Relaxed structures from a DFT study of an ordered monolayer of the phosphonic acid C8H19O3P (R-PO(OH)2 → RPO3H* + H*, R = octyl, H* on a surface anion) on bare tetragonal SrTiO3(001), SrO-ended

They can include metastable forms, forms that only their symmetry keeps from distorting, and reference structures, such as a clean host or a free molecule. Many lattices were held, and may come from another functional. Learned potentials proposed many of the starting structures, and made any amorphous part.

A slab (24 C, 57 H, 37 O, 3 P, 12 Sr and 8 Ti atoms), relaxed in rev-vdW-DF2 with the first 20 atoms held:
141
Lattice="5.5023 0 0 0 11.0046 0 0 0 42" pbc="T T F"
O 5.495 0.001 1
O 2.754 2.752 1
O 5.495 5.503 1
O 2.754 8.255 1
Sr 2.751 0.003 1.193
Sr 5.499 2.754 1.193
Sr 2.751 5.505 1.193
Sr 5.499 8.256 1.193
Ti 5.501 0.002 2.918
O 1.31 1.441 2.95
Ti 2.749 2.753 2.918
Ti 5.501 5.505 2.918
O 1.31 6.943 2.95
Ti 2.749 8.256 2.918
O 4.061 1.313 2.957
O 4.188 4.064 2.958
O 1.437 4.192 2.951
O 4.061 6.816 2.957
O 4.188 9.567 2.958
O 1.437 9.694 2.951
O 2.752 2.893 4.949
O 0.042 10.955 4.878
Sr 5.49 2.71 4.975
O 0.002 5.455 5.017
Sr 2.728 5.513 5.011
O 2.712 8.233 4.961
Sr 0.013 8.298 4.993
Sr 2.741 10.984 4.983
O 4.039 1.306 6.717
O 1.273 1.522 6.809
Ti 2.773 2.706 6.857
Ti 5.491 5.482 6.929
O 3.996 6.759 6.927
Ti 2.769 8.294 6.866
O 4.251 9.494 6.858
Ti 0.011 0.036 6.973
O 1.264 7.011 7.013
O 1.516 9.74 6.97
O 1.502 4.265 7.075
O 4.247 4.015 7.156
O 5.408 0.065 8.77
O 2.675 2.353 8.867
Sr 2.684 5.642 8.915
Sr 0.037 8.368 8.897
O 0.034 5.775 9.015
O 2.931 8.383 9.003
Sr 0.161 2.666 9.072
Sr 2.817 10.914 9.287
H 3.125 2.98 9.482
H 5.246 5.318 9.833
H 2.66 8.026 9.905
O 3.93 4.035 10.555
O 1.465 3.996 11.033
O 2.062 6.99 11.011
O 5.229 1.446 11.229
O 1.328 10.408 11.22
O 5.173 7.811 11.361
O 4.284 10.141 11.388
H 4.543 9.138 11.503
P 2.849 3.632 11.596
H 3.914 1.767 11.655
P 0.068 0.045 11.751
O 2.912 2.074 11.823
H 0.768 4.985 11.955
P 0.907 7.162 12
O 0.473 5.752 12.578
H 3.474 5.446 12.94
H 1.684 9.103 13.054
C 3.176 4.413 13.179
H 5.159 3.539 13.448
C 1.411 8.11 13.449
C 5.496 0.142 13.565
H 2.221 4.465 13.728
H 3.462 7.457 13.7
H 4.588 0.734 13.785
H 2.131 0.235 13.908
H 1.333 1.801 13.945
C 4.252 3.741 14.044
H 5.299 10.133 13.952
H 0.501 8.226 14.066
C 1.215 0.749 14.256
C 2.55 7.569 14.315
H 3.883 2.763 14.402
H 2.293 6.567 14.698
H 4.909 5.627 14.824
H 3.104 9.505 15.109
C 4.595 4.649 15.228
C 2.825 8.506 15.494
H 1.074 3.846 15.567
C 1.11 0.658 15.779
H 3.674 4.837 15.815
H 4.861 7.887 15.923
H 0.21 1.205 16.117
H 1.883 8.65 16.061
H 0.947 10.608 16.071
H 3.238 0.646 16.161
H 2.506 2.252 16.232
C 0.184 4.131 16.162
C 2.341 1.194 16.51
C 3.901 8.013 16.459
H 5.346 3.208 16.669
H 0.946 6.082 16.695
H 3.63 7.005 16.825
C 0.582 5.171 17.211
H 4.385 9.953 17.282
H 2.548 4.384 17.662
C 4.102 8.949 17.651
H 5.179 5.485 17.764
C 2.237 1.083 18.031
H 0.617 8.333 18.13
C 1.639 4.703 18.209
H 3.133 9.079 18.174
H 2.049 0.027 18.306
H 4.356 0.984 18.445
H 1.351 1.648 18.377
H 3.698 2.622 18.467
C 5.15 8.462 18.65
H 1.272 3.804 18.742
H 2.345 6.685 18.697
C 3.481 1.579 18.768
H 4.867 7.459 19.017
C 2.013 5.776 19.232
H 0.105 10.406 19.462
H 4.014 5.034 19.693
H 1.106 6.071 19.79
C 5.337 9.404 19.839
C 3.093 5.339 20.219
C 3.353 1.511 20.29
H 1.874 8.808 20.342
H 4.369 9.526 20.361
H 3.093 0.479 20.589
H 2.501 2.141 20.608
H 4.91 2.978 20.73
H 5.471 1.292 20.77
H 2.758 4.479 20.821
C 0.895 8.934 20.834
H 3.358 6.152 20.914
C 4.624 1.952 21.018
H 0.623 7.963 21.281
H 1.024 9.658 21.656
H 4.495 1.935 22.112

A slab (24 C, 57 H, 37 O, 3 P, 12 Sr and 8 Ti atoms), relaxed in rev-vdW-DF2 with the first 20 atoms held:
141
Lattice="5.5023 0 0 0 11.0046 0 0 0 42" pbc="T T F"
O 5.495 0.001 1
O 2.754 2.752 1
O 5.495 5.503 1
O 2.754 8.255 1
Sr 2.751 0.003 1.193
Sr 5.499 2.754 1.193
Sr 2.751 5.505 1.193
Sr 5.499 8.256 1.193
Ti 5.501 0.002 2.918
O 1.31 1.441 2.95
Ti 2.749 2.753 2.918
Ti 5.501 5.505 2.918
O 1.31 6.943 2.95
Ti 2.749 8.256 2.918
O 4.061 1.313 2.957
O 4.188 4.064 2.958
O 1.437 4.192 2.951
O 4.061 6.816 2.957
O 4.188 9.567 2.958
O 1.437 9.694 2.951
O 2.72 8.214 4.949
O 0.03 10.974 4.873
Sr 5.495 2.705 4.976
O 2.75 2.884 4.959
O 5.5 5.444 5.019
Sr 2.731 5.517 5.015
Sr 0.018 8.312 4.986
Sr 2.749 10.995 4.989
O 4.063 1.327 6.737
O 1.286 1.499 6.818
O 4.216 9.523 6.825
Ti 2.774 2.705 6.869
Ti 5.489 5.484 6.926
O 4.023 6.787 6.94
Ti 2.768 8.315 6.852
O 1.458 9.692 6.899
Ti 0.015 0.043 6.981
O 1.292 6.971 7.006
O 1.476 4.229 7.092
O 4.215 4.036 7.168
O 5.418 0.009 8.783
Sr 0.031 8.353 8.81
O 2.681 2.337 8.896
Sr 2.676 5.647 8.89
O 0.034 5.764 9.013
O 2.91 8.445 8.991
Sr 0.151 2.673 9.061
H 3.097 2.988 9.51
Sr 2.906 10.937 9.483
H 5.217 5.324 9.829
H 2.648 8.046 9.877
O 3.893 4.085 10.571
O 1.431 4.006 11.03
O 2.038 7.008 10.976
O 5.146 1.476 11.208
O 5.177 7.926 11.261
O 1.363 10.53 11.322
P 2.818 3.714 11.625
H 4.654 9.193 11.632
H 3.89 1.841 11.706
O 4.351 10.2 11.711
H 0.687 4.99 11.829
P 0.115 0.167 11.874
O 2.899 2.171 11.932
P 0.845 7.179 11.917
O 0.304 5.772 12.393
H 3.132 5.622 13.024
C 3.139 4.534 13.199
H 1.648 9.002 13.223
H 4.185 4.275 13.442
C 1.332 7.973 13.464
C 0.281 0.544 13.646
H 0.747 1.545 13.67
H 2.228 7.44 13.83
H 3.683 1.077 13.882
H 1.154 4.329 14.05
H 4.818 8.445 14.11
H 1.015 10.857 14.092
C 2.198 4.115 14.335
C 4.468 0.536 14.438
H 2.271 3.023 14.489
C 0.204 7.913 14.5
H 4.103 10.501 14.53
H 5.394 6.859 14.624
H 2.623 5.917 15.469
H 4.858 2.232 15.727
C 2.502 4.832 15.655
C 4.613 1.156 15.83
H 0.847 9.546 15.787
C 0.566 8.48 15.872
H 3.474 4.482 16.058
H 2.491 1.444 16.162
H 0.445 5.007 16.273
H 1.461 7.96 16.266
H 5.474 0.699 16.357
H 4.003 8.795 16.418
C 3.357 0.998 16.689
C 1.397 4.619 16.689
H 1.239 3.534 16.84
H 3.122 10.925 16.796
C 4.909 8.33 16.857
H 4.667 7.254 16.969
H 1.864 6.361 17.893
H 3.694 2.71 17.971
C 1.658 5.283 18.042
C 3.488 1.626 18.077
H 5.404 10.014 18.122
C 5.166 8.939 18.233
H 1.367 1.859 18.45
H 2.577 4.857 18.491
H 4.373 1.198 18.589
H 5.083 5.571 18.569
H 0.562 8.473 18.683
H 3.08 9.237 18.717
C 2.253 1.428 18.957
C 0.489 5.12 19.015
H 2.044 0.345 19.06
H 0.26 4.043 19.135
C 3.976 8.776 19.179
H 3.738 7.7 19.287
H 2.615 3.13 20.237
C 2.392 2.052 20.346
H 0.979 6.813 20.264
C 0.736 5.742 20.389
H 4.443 10.463 20.442
C 4.199 9.39 20.561
H 0.258 2.305 20.723
H 1.632 5.278 20.844
H 3.268 1.611 20.858
H 4.144 6.063 20.908
H 5.088 8.925 21.028
H 2.092 9.691 21.036
C 1.145 1.87 21.212
C 5.045 5.592 21.334
H 0.936 0.801 21.385
H 4.811 4.529 21.51
C 2.991 9.235 21.484
H 2.766 8.171 21.666
H 1.257 2.354 22.196
H 5.238 6.062 22.312
H 3.159 9.716 22.461

A slab (24 C, 57 H, 37 O, 3 P, 12 Sr and 8 Ti atoms), relaxed in rev-vdW-DF2 with the first 20 atoms held:
141
Lattice="5.5023 0 0 0 11.0046 0 0 0 42" pbc="T T F"
O 5.495 0.001 1
O 2.754 2.752 1
O 5.495 5.503 1
O 2.754 8.255 1
Sr 2.751 0.003 1.193
Sr 5.499 2.754 1.193
Sr 2.751 5.505 1.193
Sr 5.499 8.256 1.193
Ti 5.501 0.002 2.918
O 1.31 1.441 2.95
Ti 2.749 2.753 2.918
Ti 5.501 5.505 2.918
O 1.31 6.943 2.95
Ti 2.749 8.256 2.918
O 4.061 1.313 2.957
O 4.188 4.064 2.958
O 1.437 4.192 2.951
O 4.061 6.816 2.957
O 4.188 9.567 2.958
O 1.437 9.694 2.951
O 2.745 2.791 4.929
O 0.032 10.99 4.883
Sr 2.738 0.02 4.981
Sr 0.002 2.727 4.951
Sr 2.734 5.504 5.015
O 5.5 5.56 5.003
O 2.752 8.156 4.99
Sr 5.476 8.304 5
O 4.26 1.537 6.801
Ti 2.722 2.755 6.846
O 4.007 9.718 6.819
O 1.523 1.244 6.88
O 1.244 3.966 6.89
Ti 5.495 5.53 6.927
Ti 2.726 8.309 6.898
O 1.253 9.463 6.919
Ti 5.458 0.032 6.952
O 3.978 4.264 6.976
O 1.557 6.732 7.073
O 4.304 6.992 7.141
O 5.43 0.04 8.756
Sr 5.462 2.663 8.821
O 2.768 2.538 8.927
O 0.177 5.164 8.943
Sr 2.788 5.632 9.014
O 2.917 8.544 9.017
Sr 5.469 8.484 9.04
Sr 2.581 0.03 9.223
H 5.334 5.66 9.73
H 2.659 3.058 9.773
H 2.556 8.158 9.862
O 1.597 7.103 10.724
O 4.65 6.688 10.926
O 2.578 4.059 11.053
O 0.749 9.801 11.147
O 0.854 1.262 11.214
O 4.019 0.122 11.289
O 4.961 3.324 11.275
H 0.388 2.154 11.451
P 0.48 6.719 11.703
P 5.499 10.99 11.709
H 1.418 4.733 11.805
P 3.646 3.503 12.029
H 3.397 1.294 12.069
O 0.849 5.344 12.388
O 3.179 2.128 12.637
H 5.216 8.548 13.036
H 3.879 5.551 13.223
C 0.366 7.688 13.205
H 2.513 7.363 13.379
H 2.038 9.054 13.378
C 5.455 0.109 13.542
C 3.667 4.513 13.521
H 4.583 0.749 13.76
C 1.75 8.062 13.765
H 1.346 1.713 13.908
H 2.623 4.5 13.885
H 5.349 7.016 13.91
H 5.199 10.12 13.942
H 2.087 0.127 13.992
H 0.151 4.023 14.222
C 1.172 0.685 14.26
C 4.621 4.019 14.612
H 4.374 2.975 14.874
C 1.769 8.03 15.293
H 3.924 8.077 15.511
H 4.628 5.957 15.582
H 1.635 6.981 15.628
H 3.151 9.661 15.617
H 0.895 8.584 15.685
C 1.012 0.703 15.781
C 4.55 4.891 15.867
C 3.04 8.602 15.918
H 0.08 1.24 16.047
H 2.273 2.423 16.146
H 3.137 0.881 16.157
H 0.887 10.677 16.165
H 3.555 4.78 16.344
H 1.131 4.661 16.378
C 2.197 1.37 16.483
C 0.146 4.574 16.88
H 0.061 3.519 17.204
C 3.044 8.502 17.444
H 3.017 7.434 17.741
H 5.178 8.738 17.725
H 0.195 6.544 17.766
H 2.109 8.95 17.837
H 4.268 10.249 17.801
C 2.11 1.325 18.008
C 0.124 5.491 18.101
C 4.239 9.185 18.106
H 2.039 0.271 18.34
H 1.168 1.808 18.337
H 4.234 1.522 18.37
H 3.355 3.056 18.379
H 2.222 5.28 18.581
H 4.647 5.399 18.613
C 3.291 1.999 18.705
C 1.245 5.202 19.098
H 1.167 4.154 19.444
C 4.22 9.093 19.632
H 4.217 8.029 19.931
H 1.359 7.18 19.951
H 0.855 9.379 19.96
H 3.27 9.518 20.008
H 5.412 10.879 20.015
C 3.214 1.945 20.231
C 1.239 6.14 20.305
C 5.398 9.812 20.287
H 3.14 0.891 20.556
H 5.352 2.114 20.632
H 2.279 2.432 20.565
H 4.493 3.671 20.611
H 0.249 6.097 20.796
C 4.409 2.613 20.911
H 3.329 5.862 20.861
C 2.329 5.816 21.325
H 5.36 9.745 21.387
H 2.201 4.8 21.734
H 4.327 2.581 22.009
H 2.32 6.524 22.168

A slab (24 C, 57 H, 37 O, 3 P, 12 Sr and 8 Ti atoms), relaxed in rev-vdW-DF2 with the first 20 atoms held:
141
Lattice="5.5023 0 0 0 11.0046 0 0 0 42" pbc="T T F"
O 5.495 0.001 1
O 2.754 2.752 1
O 5.495 5.503 1
O 2.754 8.255 1
Sr 2.751 0.003 1.193
Sr 5.499 2.754 1.193
Sr 2.751 5.505 1.193
Sr 5.499 8.256 1.193
Ti 5.501 0.002 2.918
O 1.31 1.441 2.95
Ti 2.749 2.753 2.918
Ti 5.501 5.505 2.918
O 1.31 6.943 2.95
Ti 2.749 8.256 2.918
O 4.061 1.313 2.957
O 4.188 4.064 2.958
O 1.437 4.192 2.951
O 4.061 6.816 2.957
O 4.188 9.567 2.958
O 1.437 9.694 2.951
O 0.015 5.368 4.917
O 2.716 8.37 4.9
Sr 0.011 2.757 5.023
O 2.658 2.757 4.995
Sr 2.787 5.48 4.973
Sr 0.063 8.285 4.966
O 0.023 11.002 5.002
Sr 2.776 0.023 5.056
O 1.441 6.772 6.709
O 4.224 6.982 6.652
Ti 0.052 5.54 6.848
Ti 2.838 8.224 6.819
O 4.206 1.484 6.895
Ti 2.796 2.776 6.934
O 3.971 4.237 6.926
Ti 0.059 10.991 6.931
O 1.235 9.525 6.986
O 3.983 9.729 7.024
O 1.446 1.274 7.093
O 1.195 4.018 7.116
O 2.643 7.886 8.715
O 5.283 5.861 8.842
Sr 5.464 2.691 8.974
O 2.965 2.82 8.974
O 5.33 10.984 9.021
Sr 0.207 8.33 9.117
Sr 2.846 10.872 9.242
Sr 2.764 5.425 9.313
H 3.211 8.221 9.486
H 0.179 5.337 9.593
H 2.436 2.46 9.74
H 0.226 0.179 9.903
O 1.381 1.531 10.665
O 3.907 8.782 10.694
O 0.86 4.395 10.759
O 1.521 9.433 10.99
O 3.915 4.4 11.264
O 2.168 7.018 11.309
P 2.623 8.489 11.527
O 3.506 0.661 11.63
P 5.291 4.819 11.797
H 0.856 6.715 11.76
P 2.212 1.373 11.987
O 5.361 6.385 11.958
H 3.044 3.433 12.085
O 2.496 2.778 12.657
H 0.089 1.009 12.912
H 1.028 10.55 12.928
C 1.088 0.614 13.181
C 3.01 8.665 13.285
H 5.32 3.052 13.381
H 3.972 8.132 13.407
C 5.474 4.141 13.454
H 3.193 9.732 13.5
H 1.007 4.298 13.797
H 1.832 6.975 13.929
H 3.455 4.8 13.962
H 0.947 8.5 13.955
C 1.931 8.047 14.183
C 4.455 4.754 14.43
C 1.364 0.839 14.67
H 4.741 5.796 14.66
H 1.484 1.918 14.877
H 2.317 0.361 14.968
H 4.77 0.742 15.162
H 0.101 10.201 15.299
H 4.127 2.88 15.434
C 0.212 0.277 15.508
C 4.365 3.925 15.711
C 2.205 8.174 15.683
H 3.167 7.682 15.927
H 2.325 9.239 15.958
H 5.358 3.896 16.205
H 2.33 4.462 16.199
H 0.117 8.011 16.211
H 0.992 6.477 16.262
C 1.08 7.552 16.513
C 3.315 4.418 16.705
C 0.35 0.489 17.014
H 3.548 5.454 17.02
H 0.423 1.573 17.233
H 1.298 0.038 17.37
H 3.736 0.331 17.409
H 2.999 2.479 17.596
H 4.611 9.809 17.553
C 4.678 10.89 17.785
C 3.212 3.512 17.933
C 1.248 7.704 18.025
H 2.186 7.208 18.344
H 1.368 8.775 18.277
H 4.199 3.469 18.437
H 1.165 3.996 18.433
H 4.639 7.62 18.481
H 5.454 6.054 18.561
C 0.072 7.126 18.812
C 2.148 3.937 18.942
C 4.749 0.072 19.3
H 2.366 4.96 19.306
H 4.785 1.152 19.54
H 2.628 10.865 19.641
H 0.194 10.646 19.683
H 1.819 1.966 19.752
H 3.532 9.357 19.772
C 3.569 10.431 20.028
C 2.041 2.98 20.13
C 0.208 7.274 20.328
H 3.026 2.911 20.631
H 0.361 8.342 20.578
H 5.486 3.457 20.671
H 1.121 6.749 20.664
H 3.581 7.283 20.808
H 4.329 5.67 20.857
C 0.977 3.389 21.147
C 4.497 6.736 21.087
C 3.625 10.6 21.545
H 1.201 4.376 21.585
H 3.626 0.662 21.825
H 0.902 2.661 21.971
H 2.762 10.122 22.038
H 4.541 10.147 21.96
H 4.621 6.828 22.178

A slab (8 C, 19 H, 17 O, 1 P, 6 Sr and 4 Ti atoms), relaxed in rev-vdW-DF2 with the first 10 atoms held:
55
Lattice="5.5023 0 0 0 5.5023 0 0 0 42" pbc="T T F"
O 5.495 0.001 1
O 2.754 2.752 1
Sr 2.751 0.003 1.193
Sr 5.499 2.754 1.193
Ti 5.501 0.002 2.918
O 1.31 1.441 2.95
Ti 2.749 2.753 2.918
O 4.061 1.313 2.957
O 4.188 4.064 2.958
O 1.437 4.192 2.951
O 2.85 2.75 4.945
Sr 2.775 0.015 5.018
Sr 5.494 2.758 4.963
O 5.392 5.501 4.953
O 1.431 1.301 6.769
O 1.25 4.024 6.754
Ti 0.047 0.076 6.884
Ti 2.745 2.829 6.884
O 4.216 1.439 7.053
O 4.009 4.201 7.082
O 2.42 2.62 8.831
Sr 5.489 2.891 8.826
O 0.365 5.357 8.944
Sr 2.833 0.164 9.437
H 2.858 3.063 9.636
H 5.494 0.325 9.748
O 4.778 1.434 10.645
O 3.702 3.677 10.761
P 3.801 2.291 11.522
O 2.471 1.559 11.594
H 0.886 3.467 12.285
H 5.211 4.661 12.881
C 4.579 2.596 13.117
C 0.166 3.678 13.097
H 5.009 1.626 13.426
H 2.633 4.839 13.703
H 3.787 2.845 13.843
C 0.92 3.713 14.427
H 1.407 0.323 14.482
H 1.442 2.744 14.556
C 1.931 4.852 14.558
H 4.441 0.396 15.244
H 0.193 3.778 15.26
H 3.228 3.811 15.943
C 2.701 4.783 15.879
H 3.191 1.385 16.006
C 3.711 0.41 16.075
H 1.98 4.787 16.721
H 0.702 1.487 16.778
C 4.462 0.331 17.404
H 4.99 4.863 17.464
C 5.462 1.472 17.593
H 4.95 2.449 17.589
H 3.731 0.332 18.235
H 0.508 1.384 18.545

A slab (8 C, 19 H, 17 O, 1 P, 6 Sr and 4 Ti atoms), relaxed in rev-vdW-DF2 with the first 10 atoms held:
55
Lattice="5.5023 0 0 0 5.5023 0 0 0 42" pbc="T T F"
O 5.495 0.001 1
O 2.754 2.752 1
Sr 2.751 0.003 1.193
Sr 5.499 2.754 1.193
Ti 5.501 0.002 2.918
O 1.31 1.441 2.95
Ti 2.749 2.753 2.918
O 4.061 1.313 2.957
O 4.188 4.064 2.958
O 1.437 4.192 2.951
O 0.012 0.102 4.945
Sr 2.761 0.029 5.018
O 2.739 2.638 4.955
Sr 0 2.751 4.965
O 1.267 3.991 6.767
O 4.044 4.191 6.76
Ti 0.074 0.009 6.886
Ti 2.82 2.81 6.885
O 4.21 1.479 7.044
O 1.469 1.244 7.101
Sr 0.139 2.744 8.847
O 5.36 5.17 8.82
O 2.623 3.111 8.957
Sr 2.919 0.094 9.423
H 0.314 0.107 9.619
H 3.087 2.752 9.77
O 0.931 0.945 10.722
O 4.202 2.052 10.715
P 5.064 1.024 11.521
O 4.324 5.197 11.541
H 1.758 2.658 12.456
H 0.432 3.734 12.948
C 5.484 1.622 13.166
C 0.964 2.803 13.213
H 0.427 0.743 13.668
H 4.543 1.848 13.698
H 3.343 4.034 13.898
C 1.62 2.909 14.593
C 2.624 4.052 14.74
H 2.099 5.024 14.657
H 2.14 1.952 14.801
H 0.838 2.999 15.373
H 5.107 5.119 15.456
H 3.907 3.019 16.138
C 3.373 3.988 16.074
H 3.847 0.594 16.218
C 4.373 5.123 16.284
H 2.642 3.983 16.907
H 1.36 0.7 17.002
C 5.119 5.04 17.616
H 0.146 4.071 17.673
C 0.614 0.679 17.814
H 0.102 1.656 17.815
H 4.385 5.037 18.444
H 1.16 0.586 18.767

A slab (8 C, 19 H, 17 O, 1 P, 6 Sr and 4 Ti atoms), relaxed in rev-vdW-DF2 with the first 10 atoms held:
55
Lattice="5.5023 0 0 0 5.5023 0 0 0 42" pbc="T T F"
O 5.495 0.001 1
O 2.754 2.752 1
Sr 2.751 0.003 1.193
Sr 5.499 2.754 1.193
Ti 5.501 0.002 2.918
O 1.31 1.441 2.95
Ti 2.749 2.753 2.918
O 4.061 1.313 2.957
O 4.188 4.064 2.958
O 1.437 4.192 2.951
O 2.713 2.719 4.929
O 0.05 0.041 4.952
Sr 2.746 0.003 4.974
Sr 5.498 2.749 4.975
O 4.087 4.199 6.83
Ti 5.498 5.486 6.837
O 4.2 1.42 6.929
O 1.303 4.078 6.936
Ti 2.749 2.742 7.012
O 1.419 1.292 7.052
O 2.85 2.863 8.837
Sr 2.789 5.462 8.839
Sr 5.467 2.746 8.851
O 5.288 5.339 9.021
H 0.298 0.1 9.833
O 1.598 0.749 10.809
O 5.369 2.537 11.368
P 1.127 1.803 11.817
H 3.202 2.628 11.751
O 2.296 2.893 12.041
H 5.343 4.793 12.647
H 4.298 0.522 13.386
C 0.91 1.021 13.426
C 5.269 0 13.49
H 1.871 0.519 13.644
H 4.146 3.03 14.125
H 0.781 1.815 14.182
C 5.307 4.725 14.809
H 0.772 4.187 14.868
C 4.165 3.726 14.984
H 3.196 4.262 14.952
H 3.098 1.236 15.645
H 5.305 5.438 15.657
H 5.235 2.393 16.312
C 4.269 2.937 16.29
C 3.13 1.94 16.498
H 2.163 2.481 16.482
H 4.301 3.64 17.145
H 2.022 4.954 17.164
H 4.201 0.598 17.809
C 3.241 1.147 17.801
C 2.086 0.166 18.002
H 1.122 0.698 18.055
H 3.285 1.853 18.652
H 2.2 5.086 18.931

A slab (16 C, 38 H, 48 O, 2 P, 18 Sr and 12 Ti atoms), relaxed in rev-vdW-DF2 with the first 30 atoms held:
134
Lattice="-5.5023 11.0046 0 -5.5023 -5.5023 0 0 0 42" pbc="T T F"
O -5.509 0.001 1
O -0.007 0.001 1
O -8.251 2.752 1
O -2.748 2.752 1
O -5.509 5.503 1
O -8.251 8.255 1
Sr -5.506 -2.748 1.193
Sr -8.254 0.002 1.193
Sr -2.751 0.002 1.193
Sr -5.506 2.754 1.193
Sr -8.254 5.505 1.193
Sr -5.506 8.256 1.193
O -4.192 -4.062 2.95
Ti -2.753 -2.749 2.918
Ti -5.504 0.002 2.918
Ti -0.002 0.002 2.918
O -4.192 1.441 2.95
Ti -8.255 2.753 2.918
Ti -2.753 2.753 2.918
Ti -5.504 5.505 2.918
O -4.192 6.943 2.95
O -6.817 -1.438 2.958
O -4.065 -1.311 2.951
O -6.943 1.313 2.957
O -1.441 1.313 2.957
O -6.817 4.064 2.958
O -9.568 4.192 2.951
O -4.065 4.192 2.951
O -6.943 6.816 2.957
O -6.817 9.567 2.958
O -5.574 -0.036 4.909
O -2.844 2.94 4.926
O -10.815 5.421 4.924
O -8.31 8.175 4.906
Sr -5.433 -2.679 4.955
Sr -2.821 -0.065 4.961
Sr -8.189 0.011 5.01
Sr -5.514 2.731 4.97
O -8.282 2.799 5.023
O -5.446 5.476 5.025
Sr -8.247 5.568 5.008
Sr -5.527 8.241 4.968
O -1.391 1.365 6.475
O -4.229 1.476 6.715
O -6.793 9.53 6.684
O -4.132 -1.372 6.803
Ti -0.051 0.069 6.811
Ti -2.684 2.715 6.815
Ti -8.233 2.788 6.924
Ti -5.471 5.523 6.929
O -6.951 6.812 6.939
Ti -2.716 -2.654 7.012
Ti -5.412 0.049 7.012
O -6.949 1.309 6.95
O -6.793 4.068 7.033
O -4.186 6.965 7.042
O -4.229 -4.103 7.117
O -6.863 -1.456 7.096
O -9.544 4.18 7.19
O -4.076 4.212 7.211
O -0.639 -0.069 8.706
O -2.748 2.137 8.713
O -2.696 -2.558 8.877
Sr -8.107 0.005 8.897
O -5.324 0.051 8.88
Sr -5.338 2.652 8.892
Sr -8.257 5.669 8.876
Sr -5.585 8.403 8.858
Sr -5.345 -2.549 8.952
O -7.942 2.522 9.139
O -5.738 5.81 9.112
H -5.566 -5.093 9.366
H -2.351 2.722 9.416
H -5.272 5.337 9.842
H -8.419 3.004 9.856
Sr -2.775 -0.045 9.952
O -4.67 -4.405 10.501
O -7.244 -1.85 10.599
O -9.622 4.16 10.57
O -4.172 4.204 10.662
O -3.451 1.872 11.401
P -3.075 3.355 11.386
P -10.367 5.29 11.358
O -0.828 -0.553 11.591
H -7.547 5.239 11.796
H -8.058 6.946 11.776
H -5.337 6.147 12.133
H -8.527 1.264 12.349
C -7.975 6.05 12.422
H -5.882 7.823 12.375
H -6.049 1.547 12.539
H -5.463 -2.358 12.576
H -8.873 2.951 12.635
H -6.239 3.295 12.775
C -9.391 5.641 12.855
C -5.668 6.872 12.903
H -2.694 5.022 13.047
H -5.871 -0.718 13.086
C -2.858 3.936 13.082
C -8.729 1.993 13.16
C -6.219 2.325 13.302
H -2.981 -1.916 13.39
C -5.814 -1.764 13.44
H -9.889 6.459 13.402
H -9.376 4.76 13.517
C -6.966 6.353 13.527
H -3.824 3.774 13.586
H -3.514 -0.278 13.788
H -1.796 2.173 13.782
C -1.715 3.271 13.863
C -4.514 7.089 13.878
H -5.338 2.314 13.962
C -7.509 2.071 14.074
H -6.764 5.439 14.119
C -3.416 -1.301 14.204
H -7.38 7.099 14.229
H -6.148 9.666 14.217
H -4.336 6.157 14.449
C -4.799 -1.831 14.58
H -1.16 0.283 14.64
H -7.418 1.126 14.644
H -4.783 7.859 14.626
H -7.665 2.865 14.829
H -1.856 3.517 14.932
H -4.712 -2.872 14.952
C -1.063 -0.741 15.045
C -2.452 -1.273 15.392
H -5.188 -1.241 15.433
H -2.359 -2.294 15.813
H -10.119 5.153 15.965
H -2.892 -0.655 16.2
C -5.611 10.267 16.238
H -5.473 9.249 16.641
H -0.498 -0.109 17.056
